Calculated properties

Task: estimate the DFT-PBE result for Ag3NbS4 (space group #215).
Answer: bulk modulus 24 GPa